## germanium monophosphide (GeP) (space group #225)
PBEsol results
ρ_calc: 5.13 g/cc
DOS at EF: 0.27 per eV per atom
measured: GeP (tetragonal high-pressure phase (distorted NaCl), quenched, I4mm): density = 4.9 g/cm³ (X-ray density)

## Th2BeAlSi2 (space group #44)
r²SCAN results
ρ_calc: 7.56 g/cc
energy above the convex hull of competing phases: 6 meV atom⁻¹
cohesive energy Ec: 5.40 eV atom⁻¹
DOS at EF: 0.46 per eV per atom

## Pt2AlTaO8 (space group #71)
r²SCAN results
ρ_calc: 9.44 g/cc
energy above the convex hull of competing phases: 50 meV atom⁻¹
cohesive energy Ec: 5.67 eV atom⁻¹

## Cu2ZnTiS4 (space group #111)
r2SCAN+rVV10 results
ρ_calc: 4.09 g/cc
cohesive energy Ec: 4.21 eV atom⁻¹

## Cs2MgSnCl6 (space group #225)
r2SCAN+rVV10 results
ρ_calc: 3.51 g/cc
energy above the convex hull of competing phases: 20 meV atom⁻¹
cohesive energy Ec: 3.49 eV atom⁻¹

## CrB-type calcium monosilicide (space group #63)
r2SCAN+rVV10 results
ρ_calc: 2.41 g/cc
energy above the convex hull of competing phases: -62 meV atom⁻¹
cohesive energy Ec: 4.14 eV atom⁻¹
DOS at EF: 0.38 per eV per atom
measured: density = 2.39 g/cm³

## Zr2Be2SiB (space group #59)
r²SCAN results
ρ_calc: 5.04 g/cc
energy above the convex hull of competing phases: 35 meV atom⁻¹
cohesive energy Ec: 5.67 eV atom⁻¹
DOS at EF: 0.27 per eV per atom

## Zn(OH)F (space group Cc)
r²SCAN results
ρ_calc: 3.25 g/cc

## LiBeVO4 (space group #63)
r²SCAN results
ρ_calc: 3.18 g/cc
energy above the convex hull of competing phases: 96 meV atom⁻¹
cohesive energy Ec: 5.62 eV atom⁻¹

## LiCeNi2P2 (space group #164)
r²SCAN results
ρ_calc: 6.33 g/cc
energy above the convex hull of competing phases: 2 meV atom⁻¹
cohesive energy Ec: 4.62 eV atom⁻¹
DOS at EF: 0.73 per eV per atom

## LaIrSi2P (space group #107)
r2SCAN+rVV10 results
ρ_calc: 7.82 g/cc
cohesive energy Ec: 5.97 eV atom⁻¹
DOS at EF: 0.283 per eV per atom

## CeNi2Si (space group #166)
r²SCAN results
ρ_calc: 7.19 g/cc
cohesive energy Ec: 5.13 eV atom⁻¹
DOS at EF: 0.926 per eV per atom

## BaIr2C (space group #123)
r²SCAN results
ρ_calc: 10.63 g/cc
cohesive energy Ec: 6.11 eV atom⁻¹
DOS at EF: 0.42 per eV per atom

## LuCdInSe3 (space group #63)
r2SCAN+rVV10 results
ρ_calc: 6.65 g/cc
energy above the convex hull of competing phases: 99 meV atom⁻¹
cohesive energy Ec: 3.91 eV atom⁻¹

## TiSnO4 (space group #119)
r²SCAN results
ρ_calc: 5.06 g/cc
energy above the convex hull of competing phases: 82 meV atom⁻¹
cohesive energy Ec: 5.73 eV atom⁻¹

## KLiZnS2 (space group I-4m2)
r²SCAN results
ρ_calc: 2.83 g/cc
energy above the convex hull of competing phases: -31 meV atom⁻¹

## LiGaSi2N4 (space group #7)
r²SCAN results
ρ_calc: 3.95 g/cc
energy above the convex hull of competing phases: 2 meV atom⁻¹
cohesive energy Ec: 5.27 eV atom⁻¹

## KOCN (space group R3m)
LDA results
ρ_calc: 1.88 g/cc

## Ni5PdGaTe2 (space group #107)
r²SCAN results
ρ_calc: 8.66 g/cc
energy above the convex hull of competing phases: 53 meV atom⁻¹
cohesive energy Ec: 4.09 eV atom⁻¹
DOS at EF: 0.50 per eV per atom

## K2Pt2B (space group #227)
PBEsol results
ρ_calc: 7.43 g/cc
DOS at EF: 0.30 per eV per atom

## rutile-type palladium difluoride
r2SCAN+rVV10 results
ρ_calc: 5.76 g/cc
cohesive energy Ec: 3.48 eV atom⁻¹
measured: density = 5.8 g/cm³ (tetragonal); PdF2 (phase not stated): cohesive energy = 3.46 eV per atom (heats of formation)

## HoAg2Ga (space group #216)
r²SCAN results
ρ_calc: 9.70 g/cc
DOS at EF: 0.371 per eV per atom

## Na2SnCl4 (space group #65)
r2SCAN+rVV10 results
ρ_calc: 2.81 g/cc
energy above the convex hull of competing phases: 57 meV atom⁻¹
cohesive energy Ec: 3.26 eV atom⁻¹

## Ba2GeTe4 (space group #11)
r²SCAN results
ρ_calc: 5.23 g/cc
energy above the convex hull of competing phases: 25 meV atom⁻¹
cohesive energy Ec: 3.68 eV atom⁻¹

## LuPdAu (space group #107)
r²SCAN results
ρ_calc: 13.94 g/cc
energy above the convex hull of competing phases: 40 meV atom⁻¹
cohesive energy Ec: 4.85 eV atom⁻¹
DOS at EF: 0.47 per eV per atom

## Ba3Ge2O4Te3 (space group #160)
r²SCAN results
ρ_calc: 5.24 g/cc
energy above the convex hull of competing phases: -19 meV atom⁻¹
cohesive energy Ec: 4.69 eV atom⁻¹
measured: density = 5.366 g/cm³ (trigonal, X-ray density)

## fluorite hafnium(II) hydride
r²SCAN results
ρ_calc: 11.53 g/cc
energy above the convex hull of competing phases: 13 meV atom⁻¹
cohesive energy Ec: 4.20 eV atom⁻¹
DOS at EF: 0.44 per eV per atom
measured: HfH2 (tetragonal, I4/mmm): density = 11.37 g/cm³ (298 K)

## Ba2AsCl (space group #194)
r2SCAN+rVV10 results
ρ_calc: 4.39 g/cc
cohesive energy Ec: 4.21 eV atom⁻¹

## Ca3AsBr3 (space group #221)
r2SCAN+rVV10 results
ρ_calc: 3.54 g/cc
energy above the convex hull of competing phases: -13 meV atom⁻¹
cohesive energy Ec: 4.07 eV atom⁻¹

## Li2B2O5 (space group #18)
r2SCAN+rVV10 results
ρ_calc: 2.56 g/cc
energy above the convex hull of competing phases: 238 meV atom⁻¹
cohesive energy Ec: 5.43 eV atom⁻¹

## lead niobate (PbNb2O6) (space group #162)
r²SCAN results
ρ_calc: 6.23 g/cc
energy above the convex hull of competing phases: 30 meV atom⁻¹
cohesive energy Ec: 6.21 eV atom⁻¹
measured: PbNb2O6 (phase not stated): density = 6.6 g/cm³ (298 K)

## AlGe3Si6 (space group #44)
r²SCAN results
ρ_calc: 3.22 g/cc
energy above the convex hull of competing phases: 45 meV atom⁻¹
cohesive energy Ec: 4.28 eV atom⁻¹
DOS at EF: 0.09 per eV per atom